Simulation summary

Crystal  System  Theory  Remark  Isotropic ⁶⁹Ga hyperfine coupling a [MHz]  Axial ⁶⁹Ga hyperfine coupling b (A∥ = a + 2b) [MHz]
wurtzite GaN  (Ca(Ga)–Ca(Ga)) defect complex, charge -1, spin 1/2, about Cs symmetry, nucleus: Ga with 4 N at 1.94 to 1.96 Å, 3.36 Å from the atom with the most spin  r²SCAN on HSE06 geometries  the isotropic part lacks core polarization; in a test radical the isotropic part was over 25% off the all-electron value  -12.7  0.52